{"compound": "CrFeO2Br2", "space_group": "Pmm2, No. 25", "method": "r2SCAN+U+rVV10", "hole effective mass along [010] [m_e]": 0.45, "effective hole mass parallel to a [m_e]": 7.3}